Crystal; Symmetry; Case; Method; Remark; Result
wurtzite SnC; -; -; DFT (LDA); -; average volume per atom 15.9 Å^3/atom
La2RuAlO6; I4/m; -; LDA+U; -; net magnetic moment μ 0.10 μB per atom
La₆ZnAlC₂; P4/mmm; -; DFT-PBE; -; average volume per atom 28.4 Å^3/atom
ordered Sb₂Se₀.₅Te₂.₅; -; two-dimensional structure, +2% biaxial strain in its plane; DFT-PBE; without LO-TO splitting; highest-frequency Γ mode without LO–TO splitting 167 cm⁻¹